Simulation summary

- Au3InBi (space group P3m1), (0001) biaxial strain, ε = +2%: PBEsol (remark: doubtful) energy relative to the unstrained cell 6.766 meV/atom
- CsK2Cl3 (space group P-3m1): r2SCAN bulk modulus 17 GPa
- CH7P7O4 (space group Pc), (100) biaxial strain, ε = +1%: HSE06+D3 longest distance from P to its first shell of neighbours 2.266 Å, strain normal to the (100) plane -0.332 %
- In2GaAlAs4 (space group I-42m): r²SCAN+SOC (remark: doubtful: it includes the strain energy of another functional's geometry) energy of formation -0.45 eV per atom
- cadmium(II) bromide, freestanding sheet: r2SCAN calculated band gap 3.94 eV
- Sc2W2BC2 (space group P1): OFR2 (remark: doubtful: it includes the strain energy of another functional's geometry) energy of formation -0.42 eV per atom
- PdZn2 (space group C2/m): MACE-MPA-0 (machine-learned potential) volume 14.5 Å³ per atom
- C6Cl8O4 (space group P-1), at 3 GPa: BEEF-vdW calculated band gap 2.36 eV
- RbPbTe2 (space group I4/mcm): LAK density of states within about 0.2 eV of the Fermi level 0.366 states/eV per atom
- Ca2Ni3CuGaSi (space group P3m1): HSE06 volume 17.7 Å³ per atom
- Co9AgSn2 (space group P-3m1): MACE-MPA-0 (machine-learned potential) volume 12.9 Å³ per atom
- TaFePt2 (space group I4/mmm), magnetic moments in a 120° spiral: LDA density of states within about 0.4 eV of the Fermi level 0.778 states/eV per atom, largest spin moment on one atom 2.130 μB, energy relative to the parallel start 98.85 meV per Fe atom
- Sc3Au2Al2Zn2 (space group Cm): SevenNet-0 (machine-learned potential) shear modulus (Hill average) 23.39 GPa, Young's modulus (Hill average) 64.59 GPa, Poisson's ratio (Hill average) 0.381, longitudinal speed of sound in a polycrystal 4.111 km/s, transverse speed of sound in a polycrystal 1.805 km/s, elastic Debye temperature 230.1 K
- C7H5P (space group Pc), +1% axial strain along [010] at fixed cross-section: r²SCAN+D3(BJ) calculated smallest direct gap 3.423 eV
- Ti2SiAsTe2 (space group P-4m2): HSE06+D3(BJ) elastic constant C33 66.18 GPa, elastic constant C44 48.71 GPa, Poisson's ratio (Hill average) 0.201
- InBiO2 (space group C2/c): MACE-MPA-0 (machine-learned potential) lowest optical phonon at the zone centre (negative if imaginary) -35.04 cm⁻¹
- K6H4ClF (space group C2/m): r²SCAN+D3(BJ) mean electron mass 0.56 electron masses
- TiW2Al6 (space group C222), at 9 GPa: r2SCAN volume 14.7 Å³ per atom
- PtCo5Al6 (space group Cmmm): LDA density of states within about 0.4 eV of the Fermi level 0.578 states/eV per atom, spin polarisation near the Fermi level 5.44 %, largest spin moment on one atom 0.131 μB
- Ba2Ag2TiSe4S (space group Cm): PET-OMAD-S (machine-learned potential) energy of formation -1.17 eV per atom
- Hg2Zn2SeTe3 (space group P-4m2): r2SCAN calculated band gap 0.22 eV
- MnFe2In (space group P4/mmm): PBEsol volume 13.6 Å³ per atom
- Ag7Al (space group P-1): PET-MAD-S 1.6 (machine-learned potential) (remark: without LO-TO splitting) top optical phonon 195 cm⁻¹
- CdZn2STe2 (space group C222): PBEsol lowest optical phonon at the zone centre (negative if imaginary) 17.63 cm⁻¹